First-principles data

crystal  space group  method  remark  result  lab value
Ba4Sb2IBr  R-3m  DFT (r2SCAN)  -  electronic permittivity by r2SCAN 6.00  -
CuZnBS3  Cc  DFT (r2SCAN)  -  net magnetic moment 0.00 μB/atom  -
AlRuO4  I4_1md  r2SCAN+rVV10  -  net magnetic moment 0.00 μB/atom  -
BaFeSi2O6  I4/mmm  r2SCAN+rVV10  -  bulk modulus 86 GPa  -
CuMoO4  P4_2/m  DFT (r2SCAN)  -  density 2.71 g/cm³; energy above competing phases 70 meV/atom; cohesive energy 5.06 eV/atom  -
FeVO4  Cmcm  PBE+U  -  formation energy -2.07 eV/atom  FeVO4 (P-1): formation enthalpy -277.72 kcal/mol (298 K)
LuAgOSe  Ibca  HSE06 with spin-orbit coupling  -  calculated band gap 2.43 eV  -
CrHS2  R3m  DFT-PBE  -  calculated band gap 0.90 eV  -
SrCaRu4As4  C2/m  DFT (r2SCAN)  -  volume 18.9 Å³/atom  -
SrEu2BN3  P4/mmm  DFT (r2SCAN)  -  shear modulus 38 GPa; Young's modulus 98 GPa  -
Na2CuFeO4  P-1  r2SCAN+U  -  largest atomic moment 3.93 μB; magnetisation 0.00 T; lead of parallel spins over the best other order -7 meV per magnetic atom  -
ErOs2Si2  I4/mmm  DFT-PBE  4f levels left out  calculated band gap 0.00 eV  -
CaHgO2  R-3m  DFT-PBE  -  calculated band gap 2.30 eV  -
Al2WO6  P-31m  DFT (r2SCAN)  -  net magnetic moment 0.00 μB/atom  -
TaNb2Os4Ir  Pmmm  DFT (r2SCAN)  -  density 17.70 g/cm³; cohesive energy 7.83 eV/atom; states at Fermi level 0.66 per eV per atom  -
Pb3Zn3WO6(PO4)2  P321  DD-RSH-CAM with spin-orbit coupling  -  calculated band gap 5.67 eV  -
TaOF3  I4/m  r2SCAN+rVV10  -  density 6.40 g/cm³; energy above competing phases 121 meV/atom; cohesive energy 6.09 eV/atom  -
scheelite EuVO4  -  DFT (r2SCAN)  -  volume 12.3 Å³/atom  -
La2NiGaO6  P2_1/c  r2SCAN+U  -  largest atomic moment 1.06 μB; magnetisation 0.10 T; lead of parallel spins over the best other order 11 meV per magnetic atom  -
Mn3Co3B2  Pmmm  DFT (r2SCAN)  -  density 7.46 g/cm³; cohesive energy 4.81 eV/atom; states at Fermi level 0.37 per eV per atom  -
NbVO2  Cmmm  DFT (r2SCAN)  -  density 6.39 g/cm³; cohesive energy 6.39 eV/atom; states at Fermi level 0.56 per eV per atom  -
FeOs2Be3  P6_3/mmc  DFT-PBE  -  largest atomic moment 0.28 μB; magnetisation 0.06 T; size of the spin polarisation at Fermi level 2 %; lead of parallel spins over the best other order 1 meV per magnetic atom  -
La3Au3As4  P-3m1  r2SCAN+rVV10  -  volume 26.1 Å³/atom  -
RbTlPb2F6  Pmc21  r2SCAN+rVV10  -  shear modulus 9 GPa; Young's modulus 24 GPa  -
CaTa2O6  C2/m  DFT-PBE  -  net magnetic moment 0.00 μB/atom  -
Mn2Co2Zn  P4/m  DFT (r2SCAN)  -  largest atomic moment 3.34 μB; magnetisation 1.81 T; size of the spin polarisation at Fermi level 30 %; lead of parallel spins over the best other order 47 meV per magnetic atom  -
BaGa2Se4  P4/nbm  DFT (r2SCAN)  -  net magnetic moment 0.00 μB/atom  -
Cu3MoO6  P-1  DFT (r2SCAN)  -  formation energy -1.26 eV/atom  -
Sr3Hg2Tl  P4/mmm  DFT (r2SCAN)  -  volume 32.0 Å³/atom  -
RbCdBrCl2  Cmmm  DFT (r2SCAN)  -  net magnetic moment 0.00 μB/atom  -
KPaF6  P-31c  r2SCAN+rVV10  -  density 4.25 g/cm³; cohesive energy 5.47 eV/atom  -
AgBrCl4  Pccm  DFT-PBE  -  density 2.07 g/cm³; energy above competing phases 37 meV/atom; cohesive energy 1.79 eV/atom  -